Computed values

According to r2SCAN+rVV10, CoPtSe<sub>4</sub> (P2/m) (+3% uniaxial strain along [010], other dimensions held) has a ⟨d<sub>NN</sub>⟩ of 2.409 Å, a min. Co–1NN distance of 2.374 Å and a maximum distance from Co to its first-shell neighbors of 2.411 Å.

At the DFT (r2SCAN) level, CsTaO<sub>3</sub> (Cmmm) shows a ΔH<sub>f</sub> of -2.71 eV atom⁻¹.

At the DFT (r2SCAN) level, TiMoGe (Pmm2) shows a mass density of 7.684 g/cm3, a ⟨d<sub>NN</sub>⟩ of 2.600 Å, a cell length a of 3.313 Å, a unit-cell edge length b of 4.045 Å, a lattice parameter c of 6.981 Å and a mean first-shell distance at the Mo site of 2.652 Å.

At the DFT (PBEsol) level, Cd<sub>3</sub>HgZn<sub>2</sub>Se<sub>6</sub> (P1) shows a polycrystalline P-wave velocity of 3.651 km/s, a polycrystalline transverse sound velocity of 1.756 km/s and a Debye temperature from elastic constants of 198.1 K.

At the hybrid DFT (HSE06) level, GaSb<sub>2</sub>BP<sub>4</sub> (Pm) shows a volume per atom of 22.4 Å^3/atom.

According to hybrid DFT (HSE06), α-quartz GeO<sub>2</sub> has a calculated band-gap energy of 5.35 eV. As measured, it has a band gap of 6.6 eV (hexagonal, quartz type).

At the hybrid DFT (HSE06) level, Hf<sub>4</sub>O (Pm-3m) shows a volume per atom of 18.3 Å^3/atom.

According to DFT (r2SCAN), ordered InP<sub>0.2</sub>Sb<sub>0.8</sub> (R3m) (+3% biaxial strain in the (0001) plane, other dimensions held) has a ⟨d<sub>NN</sub>⟩ of 2.801 Å, a min. In–1NN distance of 2.586 Å and a maximum distance from In to its first-shell neighbors of 2.877 Å.